DFT results

| Formula | Symmetry | System | Method | E_ad of H using RPBE [eV] |
|---|---|---|---|---|
| FeB-type HfSi | - | (210)-oriented surface | RPBE | -0.05 |
| B1 Fe2 Ni1 | I4̄ | (110)-oriented surface | RPBE | -0.472 |